Sc5ZrSb6 in C2/m, neutral Sc vacancy (site 2 of 3), 48-atom cell | r2SCAN+D3(BJ)-ATM | density of states within about 0.4 eV of the Fermi level: 0.223 states/eV per atom
L12 TiIr₃, In substituting for Ir, 1 in 24 | r2SCAN-L | density of states within about 0.4 eV of the Fermi level: 0.689 states/eV per atom
Hf₂CoSn in P2₁/m | DFT (PBEsol) | density of states within about 0.4 eV of the Fermi level: 0.788 states/eV per atom
Zr₃Pd₄Sb₄ in I4̄2m | SCAN | computed band gap: 0.87 eV